When a Sc-for-Al substitution in ordered Ga0.125Al0.875N [Cm] (alloy with ordered site occupancy, 2a crystallographic site with 4 adjacent nitrogen atoms, 1.90 Å away on average) is calculated with r2SCAN with HSE06 band edges (remark: a charge may not be stable), the q_max (stable charge states) is 1 e and the minimum stable charge state is 0.00 e.
We ran ωB97M-V//ωB97X-D3(BJ) (ωB97X-V for some structures) on the addition MoOCl3(g) + Si2H6(g) → Mo(SiH3O)(SiH3)Cl3(g) (remark: not checked against measurements) and found that its ΔH‡(298 K) relative to separated reactants on the doublet surface is 68.6 kJ/mol.
We ran r2SCAN on HSE06 geometries on a F-for-O substitution complexed with a Zn-for-Sn substitution in rutile SnO2 (charge 0, spin 1/2, about Cs symmetry, nucleus: Sn with 6 O at 2.06 to 2.07 Å, 4.81 Å from the atom with the most spin, mean of 2 alike) (remark: the isotropic part lacks core polarization) and found that its isotropic ¹¹⁹Sn hyperfine coupling constant A_iso is 21.1 MHz and its anisotropic ¹¹⁹Sn hyperfine coupling constant b (A∥ = a + 2b) is -0.65 MHz.
We ran GGA-PBEsol on the band of the twist of BH2 bonded to two Ge (mixed with the wag of H bonded to B and Ge; one mode per cell) at the reacting site after the step B2H6(g) → BH3* + BH3(g) (at two bonded surface atoms (bare Ge and bare Ge)) on otherwise H-covered Si(110) (1.3 nm² cell) (remark: not checked against measurements; the product may have lower forms; rough, from few k-points) and found that its infrared band strength per cell, summed over the two in-plane axes is 58 km/mol.
When the aqueous conversion of [Sc(C2H7O7P2)(H2O)6]²⁺ (square antiprismatic, singlet, ligand bound by 2 phosphoryl O, protonated at alcohol O and phosphoryl O ×3) to [Sc(C2H7O7P2)(H2O)7]²⁺ (square antiprismatic, singlet, ligand bound by 1 phosphoryl O, protonated at alcohol O and phosphoryl O ×3) (balanced by liquid water; ligand, in any protonation state: 1-hydroxyethane-1,1-diphosphonate) is calculated with ωB97M-V/SMD//B3LYP-D4 with no outer waters (remark: not checked against measurements), the ΔG° at 25 °C is 21.9 kJ/mol.
We ran LAK ΔSCF on r2SCAN geometries on an In atom (neighbours O at 2.07, 2.12, 2.15 and 2.16 Å; H at 1.89 Å; nearest metal In at 3.30 Å; 1.9 Å from the defect) at an O vacancy holding one H (charge -1; as H on metal; the missing O was bonded to 3 In and 1 Ga; nearest metals In at 1.8 Å, Ga at 1.9 Å, In at 2.4 Å, In at 2.8 Å and In at 3.4 Å) in a-In–Ga–Zn–O with cation ratio In:Ga:Zn = 10:1:1 (remark: not checked against measurements; a learned potential made the glass; it may ionize in a larger cell; metals trap two of the electrons, and in HSE06 such forms are almost never as stable as charge +1; without the cell's charged background, about 0.2 eV higher per unit of positive charge) and found that its In 3d core-level binding energy shift relative to the In average in the defect-free film is -0.22 eV.
When an O atom (bonded to 4 In; 1.98 Å from the defect) at interstitial H (charge +1; as a hydroxyl; nearest metals In at 2.7 Å, In at 2.7 Å, In at 2.8 Å, In at 2.9 Å and In at 3.0 Å) in amorphous indium-gallium oxide (3:1 In:Ga) is calculated with HSE06 on r2SCAN geometries (remark: such values missed their lab check; a learned potential made the glass; includes a lasting rearrangement of the glass), the ¹⁷O quadrupolar coupling constant C_Q is -2.70 MHz.
We ran rev-vdW-DF2 on MoCp(CO)2(NO) adsorbed on Mo(110) precovered with 4.6 O per nm² (1.75 nm² cell) and found that its shortest bond between an Mo atom of the adsorbate and an Mo atom of the surface is 2.79 angstrom, its shortest C-Mo distance (adsorbate C, surface Mo) is 2.21 angstrom, its shortest O-Mo distance (adsorbate O, surface Mo) is 2.10 angstrom, its shortest N-Mo distance (adsorbate N, surface Mo) is 2.09 angstrom, its longest Mo-C bond length in the adsorbate is 2.35 angstrom and its d_max(C-C) within the adsorbate is 1.43 angstrom.
When the reaction Ir(cod)(Cp)* → Ir(cyclo[CCHCHCHCH])(cod)* + H* on Ir(111) precovered with 1.2 (Cp) per nm² (1.61 nm² cell, cod: 1,5-cyclooctadiene) is calculated with optB88-vdW//rev-vdW-DF2 (remark: the same calculation in rev-vdW-DF2 missed its lab check on clean surfaces' barriers), the activation barrier relative to the adsorbed reactant is 0.36 eV.
When a slab model of the orthorhombic Pca21 ZrO2 (101) surface (free-standing, 6 cation layers) (P along c, 1 F⁻ adsorbed on the P+ surface and 1 F substituting for O on the P− surface per 37 Å²) is calculated with LDA on r2SCAN+rVV10 geometries (remark: not checked against measurements; the bare film is only metastable), the per-pair energy of placing charges on the bare film's surfaces by reaction with HF and elimination of H2O (negative means energetically favourable) is -3.534 eV.
We ran harmonic transition-state theory on optB88-vdW//rev-vdW-DF2 on the surface reaction Ti(N(CH3)2)2(NH3)Cl2* -> Ti(N(CH3)2)2(NH3)Cl* + Cl* on TiN(100) exposing both N and Ti in the top layer (remark: the same calculation in rev-vdW-DF2 missed its lab check on barriers) and found that its log10(k_f/s⁻¹) at 200 °C is 2.2, its log10(k_f/s⁻¹) at 300 °C is 3.9 and its log10(k_f/s⁻¹) at 400 °C is 5.2.
We ran r2SCAN ΔSCF on an O atom (neighbours Zn at 1.94 Å (which has 3 O), Zn at 1.97 Å (3 O), Zn at 2.01 Å (4 O), Zn at 2.06 Å (4 O); 3.24 Å from the defect) at an O vacancy (charge 0; the missing O was bonded to 2 In and 2 Zn; nearest metals In at 1.3 Å, Zn at 2.1 Å, In at 2.4 Å, Zn at 3.1 Å and Zn at 3.1 Å) in a-In–Ga–Zn–O with cation ratio In:Ga:Zn = 2:1:3 (remark: not checked against measurements; a learned potential made the glass) and found that its O 1s core-level binding energy shift relative to the O average in the defect-free film is 0.41 eV.